Computed values

Experiment gives NbO2 (I41/a) a band gap of 0.88 eV. With G0W0 with spin-orbit coupling, we obtain for monoclinic NbO2 (space group P2_1/c, No. 14) a calculated band gap Eg of 0.90 eV.

With HSE06 hybrid DFT, we obtain for trigonal Ba9V4Sb2O24 (space group P-3m1, No. 164) a calculated band gap Eg of 5.06 eV.

With r2SCAN meta-GGA, we obtain for Tm2Fe2Br (space group P63/mmc) (remark: 4f levels left out) a calculated band gap Eg of 0.00 eV.

With HSE06 hybrid DFT, we obtain for Si2Se3S (space group P21) a calculated band gap Eg of 3.42 eV.

Calculations on triclinic GdSb18As5S36 (space group P1, No. 1) with HSE06 hybrid DFT yield a calculated band gap Eg of 1.91 eV.

With HSE06 hybrid DFT, we obtain for InBrCl2 (space group C2/c) a calculated band gap Eg of 4.24 eV.

Calculations on monoclinic PbSnSeS (space group Cm, No. 8) with HSE06 hybrid DFT yield a calculated band gap Eg of 1.27 eV.

With r2SCAN meta-GGA, we obtain for monoclinic Sr3PoO6 (space group P2_1/c, No. 14) a calculated band gap Eg of 2.42 eV.